compound & system & method & remark & enthalpy of mixing from the two-dimensional end members SiC and GeC of the same structure type [meV atom⁻¹] \\
\hline
C4Ge3Si & nanosheet & GFN1-xTB (tight binding) & doubtful: the cell and its end members may not have kept one structure & -23.92 \\